DFT results

r2SCAN molecular dynamics predicts that a recoiling Sb atom in GaSb (F-43m) (bonded to 4 Ga, 144-atom cell at 0 K, kicked along [1 0.08 0.09], 55° from pointing at a bonded neighbour, on a line that passes 1.6 Å from the Ga atom 4.8 Å ahead) (remark: not checked against measurements; the atoms were still rearranging at a trajectory's end; from the kinematics of one head-on collision with a free atom) has a minimum xenon ion kinetic energy to reach the recoil threshold for any stable defect of 12.5 eV and a knock-on threshold Eth (incident electron energy, any stable defect) of 474 keV.
HSE06 on r2SCAN geometries gives an O atom (bonded to 3 In and 1 Ga at 2.02 to 2.32 Å) in a-In-Ga-O (cation ratio In:Ga = 1:2) (quenched sample no. 5, free of defects) (remark: such values missed their lab check; a learned potential made the glass; the sign means little, as η is near 1) a ¹⁷O C_Q of -2.21 MHz.